Q: What does PBEsol give for yttrium-doped wurtzite GaN (8.33% of cation sites) ((0001) film with ε_xx = ε_yy = -1% in the film plane, one Ga₄₄Y₄N₄₈ SQS supercell, all dipoles reversed together via the layered hexagonal structure)?
A: The half the switched polarization along c is 131.4 μC cm⁻².

Task: estimate the r²SCAN result for scandium-doped wurtzite GaN (33.3% of cation sites) ((0001) film with ε_xx = ε_yy = +2% in the film plane, one Ga₃₂Sc₁₆N₄₈ SQS supercell, all dipoles reversed together via the layered hexagonal structure).
Answer: half the switched polarization along c 106.1 μC cm⁻²

Task: estimate the r2SCAN+rVV10 result for scandium-doped wurtzite AlN (16.7% of cation sites) (unstressed, one Al₄₀Sc₈N₄₈ SQS, uniform polarity inversion across the flat-layer hexagonal state).
Answer: half the switched polarization along c 123.4 μC cm⁻², average relative displacement of anions and cations on polarization reversal 1.127 Å and path-averaged dynamical charge of the anion -2.99 e

Task: estimate the PBEsol result for yttrium-doped wurtzite AlN (25% of cation sites) (unstressed, one Al₃₆Y₁₂N₄₈ SQS, uniform polarity inversion across the flat-layer hexagonal state).
Answer: half the switched polarization along c 111.0 μC cm⁻²

Task: estimate the r2SCAN+rVV10 result for gallium-doped wurtzite Al₀.₆₇Sc₀.₃₃N (8.33% of cation sites) ((0001) film with ε_xx = ε_yy = +2% in the film plane, one Al₂₈Sc₁₆Ga₄N₄₈ SQS supercell, all dipoles reversed together via the layered hexagonal structure).
Answer: half the switched polarization along c 96.7 μC cm⁻², average relative displacement of anions and cations on polarization reversal 0.913 Å and path-averaged dynamical charge of the anion -3.10 e

Q: What does r2SCAN+rVV10 give for gallium-doped wurtzite Al₀.₆₇Sc₀.₃₃N (16.7% of cation sites) ((0001) film with ε_xx = ε_yy = +2% in the film plane, one Al₂₄Sc₁₆Ga₈N₄₈ SQS supercell, all dipoles reversed together via the layered hexagonal structure)?
A: The half the switched polarization along c is 98.8 μC cm⁻², the average relative displacement of anions and cations on polarization reversal is 0.940 Å and the path-averaged dynamical charge of the anion is -3.11 e.

Q: What does r²SCAN give for aluminum-doped wurtzite Ga₀.₇₅Sc₀.₂₅N (25% of cation sites) (unstressed, one Ga₂₄Sc₁₂Al₁₂N₄₈ SQS, uniform polarity inversion across the flat-layer hexagonal state)?
A: The half the switched polarization along c is 120.3 μC cm⁻².

Task: estimate the LDA result for defective WZ Al₀.₈₃Sc₀.₁₇N ([V_cation] = 4.17% of cation sites, [V_N] = 4.17% of N sites, mutually compensating) (unstressed, one Al₃₈Sc₈N₄₆ SQS, uniform polarity inversion across the flat-layer hexagonal state).
Answer: half the switched polarization along c 102.7 μC cm⁻²

Q: What does PBEsol give for boron-doped wurtzite GaN (4.17% of cation sites) ((0001) film with ε_xx = ε_yy = +2% in the film plane, one Ga₄₆B₂N₄₈ SQS supercell, all dipoles reversed together via the layered hexagonal structure)?
A: The half the switched polarization along c is 128.8 μC cm⁻².

Task: estimate the PBEsol result for wurtzite-type GaN ((0001) film strained biaxially by 0%, single-domain switching through the nonpolar layered hexagonal structure).
Answer: half the switched polarization along c 133.6 μC cm⁻²

Task: estimate the LDA result for scandium-doped wurtzite AlN (33.3% of cation sites) ((0001) film with ε_xx = ε_yy = +3% in the film plane, one Al₃₂Sc₁₆N₄₈ SQS supercell, all dipoles reversed together via the layered hexagonal structure).
Answer: half the switched polarization along c 76.9 μC cm⁻²

Task: estimate the r²SCAN result for wurtzite-type AlN ((0001) film strained biaxially by +3%, single-domain switching through the nonpolar layered hexagonal structure).
Answer: half the switched polarization along c 120.8 μC cm⁻²

Task: estimate the PBEsol result for wurtzite GaN with Gd on 16.7% of the cation sites ((0001) film at -2% biaxial strain, one quasi-random Ga40Gd8N48 cell, uniform polarization reversal through the layered hexagonal structure).
Answer: half the switched polarization along c 129.7 μC cm⁻²

Task: estimate the PBEsol result for wurtzite ZnO ((0001) film at -1% biaxial strain, uniform polarization reversal through the layered hexagonal structure).
Answer: half the switched polarization along c 89.9 μC cm⁻²

Q: What does r²SCAN give for wurtzite AlN with Sc on 41.7% of the cation sites ((0001) film at 0% biaxial strain, one quasi-random Al28Sc20N48 cell, uniform polarization reversal through the layered hexagonal structure)?
A: The half the switched polarization along c is 104.5 μC cm⁻².

Q: What does r²SCAN give for Y-doped wurtzite Zn₀.₆₇Mg₀.₃₃O with Y on 4.17% of cation sites and charge-compensating vacancies on 2.08% of cation sites (unstressed, one Zn₂₉Mg₁₆Y₂O₄₈ SQS, uniform polarity inversion across the flat-layer hexagonal state)?
A: The half the switched polarization along c is 72.5 μC cm⁻².

Task: estimate the LDA result for scandium-doped wurtzite AlN (8.33% of cation sites) ((0001) film with ε_xx = ε_yy = +3% in the film plane, one Al₄₄Sc₄N₄₈ SQS supercell, all dipoles reversed together via the layered hexagonal structure).
Answer: half the switched polarization along c 112.9 μC cm⁻²

Q: What does r2SCAN+rVV10 give for scandium-doped wurtzite AlN (25% of cation sites) ((0001) film with ε_xx = ε_yy = -3% in the film plane, one Al₃₆Sc₁₂N₄₈ SQS supercell, all dipoles reversed together via the layered hexagonal structure)?
A: The half the switched polarization along c is 134.4 μC cm⁻², the average relative displacement of anions and cations on polarization reversal is 1.254 Å and the path-averaged dynamical charge of the anion is -2.91 e.

Q: What does r2SCAN+rVV10 give for wurtzite GaN:Sc with 25% cation substitution and Sc columns running along the c axis (zero stress, Ga₃₆Sc₁₂N₄₈ supercell, homogeneous polarization switching via the layered hexagonal phase)?
A: The half the switched polarization along c is 121.0 μC cm⁻², the average relative displacement of anions and cations on polarization reversal is 1.210 Å and the path-averaged dynamical charge of the anion is -3.00 e.

Q: What does r2SCAN+rVV10 give for wurtzite GaN with Sc on 50% of the cation sites, with the dopants confined to every second basal plane (stress-free, Ga24Sc24N48 cell, uniform polarization reversal through the layered hexagonal structure)?
A: The half the switched polarization along c is 107.6 μC cm⁻², the average relative displacement of anions and cations on polarization reversal is 1.152 Å and the path-averaged dynamical charge of the anion is -2.98 e.

Task: estimate the r2SCAN+rVV10 result for the polar o-phase of Hf₀.₅Zr₀.₅O₂ (Pca2₁) (ε = +3% (biaxial), (001) film, Hf₁₆Zr₁₆O₆₄ SQS supercell, uniform P reversal, spacer and polar layers trading places) (remark: not checked against measurements).
Answer: half the switched polarization along c 40.9 μC cm⁻²

Task: estimate the PBEsol result for yttrium-doped wurtzite GaN (33.3% of cation sites) ((0001) film with ε_xx = ε_yy = -3% in the film plane, one Ga₃₂Y₁₆N₄₈ SQS supercell, all dipoles reversed together via the layered hexagonal structure).
Answer: half the switched polarization along c 122.0 μC cm⁻²

Q: What does LDA give for boron-doped wurtzite AlN (8.33% of cation sites) ((0001) film with ε_xx = ε_yy = 0% in the film plane, one Al₄₄B₄N₄₈ SQS supercell, all dipoles reversed together via the layered hexagonal structure)?
A: The half the switched polarization along c is 139.9 μC cm⁻².

Q: What does PBEsol give for magnesium-doped wurtzite ZnO (33.3% of cation sites) ((0001) film with ε_xx = ε_yy = +3% in the film plane, one Zn₃₂Mg₁₆O₄₈ SQS supercell, all dipoles reversed together via the layered hexagonal structure)?
A: The half the switched polarization along c is 68.2 μC cm⁻².

Task: estimate the PBEsol result for wurtzite GaN:Sc with 41.7% cation substitution and Sc columns running along the c axis (zero stress, Ga₂₈Sc₂₀N₄₈ supercell, homogeneous polarization switching via the layered hexagonal phase).
Answer: half the switched polarization along c 110.6 μC cm⁻²

Task: estimate the LDA result for yttrium-doped wurtzite Al₀.₇₅Sc₀.₂₅N (16.7% of cation sites) ((0001) film with ε_xx = ε_yy = 0% in the film plane, one Al₂₈Sc₁₂Y₈N₄₈ SQS supercell, all dipoles reversed together via the layered hexagonal structure).
Answer: half the switched polarization along c 97.6 μC cm⁻²